First-principles data

formula  symmetry  method  B$_{0}$ [GPa]  observed
V$_{7}$Ta  No. 139  r2SCAN  192  -
gamma titanium monoaluminide  -  PET-OMAD-S (machine-learned potential)  107  TiAl (γ, P4/mmm): bulk modulus 111 GPa